Simulation summary

crystal & space group & method & result \\
\hline
CsPTeSe3 & C2/m & r2SCAN+rVV10 & mean Bader atomic volume of cesium 36.9 Å³; mean Bader atomic volume of phosphorus 14.6 Å³; mean Bader atomic volume of tellurium 37.6 Å³; mean Bader atomic volume of selenium 34.0 Å³ \\
rhombohedral PbBi$_2$MgO$_6$ & R3 & r2SCAN & mean Bader atomic volume of lead 14.0 Å³; mean Bader atomic volume of bismuth 19.0 Å³; mean Bader atomic volume of magnesium 4.9 Å³; mean Bader atomic volume of oxygen 14.0 Å³ \\
Y2Co2Zn3 & C2/m & r2SCAN & mean Bader atomic volume of yttrium 15.9 Å³; mean Bader atomic volume of cobalt 18.3 Å³; mean Bader atomic volume of zinc 17.9 Å³ \\
orthorhombic Fe$_2$ZrAl & Pmma & r2SCAN & mean Bader atomic volume of iron 15.1 Å³; mean Bader atomic volume of zirconium 15.8 Å³; mean Bader atomic volume of aluminum 15.9 Å³ \\
orthorhombic WCo$_6$Al$_5$ & Cmmm & r2SCAN & mean Bader atomic volume of tungsten 15.1 Å³; mean Bader atomic volume of cobalt 16.8 Å³; mean Bader atomic volume of aluminum 5.4 Å³ \\
GdNi2Ga3 & P6/mmm & r2SCAN & mean Bader atomic volume of gadolinium 17.4 Å³; mean Bader atomic volume of nickel 14.1 Å³; mean Bader atomic volume of gallium 15.8 Å³ \\
WFe22B6 & F-43m & r2SCAN & mean Bader atomic volume of tungsten 15.4 Å³; mean Bader atomic volume of iron 10.7 Å³; mean Bader atomic volume of boron 8.7 Å³ \\
tetragonal Ti$_2$CuGa & P4/mmm & r2SCAN & mean Bader atomic volume of titanium 11.5 Å³; mean Bader atomic volume of copper 17.3 Å³; mean Bader atomic volume of gallium 19.3 Å³ \\
C14H18Cl2HgN2 & P-4b2 & r2SCAN+rVV10 & mean Bader atomic volume of nitrogen 13.1 Å³; mean Bader atomic volume of hydrogen 6.9 Å³; mean Bader atomic volume of mercury 19.2 Å³; mean Bader atomic volume of carbon 10.3 Å³; mean Bader atomic volume of chlorine 29.6 Å³ \\
orthorhombic UTaN$_2$ & Pnma & r2SCAN & mean Bader atomic volume of uranium 16.3 Å³; mean Bader atomic volume of tantalum 13.0 Å³; mean Bader atomic volume of nitrogen 10.7 Å³ \\
orthorhombic Co$_3$RhIr$_4$ & Pmma & r2SCAN & mean Bader atomic volume of cobalt 9.6 Å³; mean Bader atomic volume of rhodium 13.1 Å³; mean Bader atomic volume of iridium 15.7 Å³ \\
monoclinic YNiTe$_2$ & P2/m & r2SCAN+rVV10 & mean Bader atomic volume of yttrium 16.0 Å³; mean Bader atomic volume of nickel 15.4 Å³; mean Bader atomic volume of tellurium 35.9 Å³ \\